Calculated properties

r2SCAN meta-GGA run on tantalum niobium carbide (Ta₂Nb₂C₅) (space group #8) finished: density = 9.242 g/cm³, mean distance to the nearest neighbour = 2.153 Å, lattice constant a = 9.984 Å, lattice constant b = 4.381 Å, lattice constant c = 7.060 Å, β of the conventional cell = 135.0 °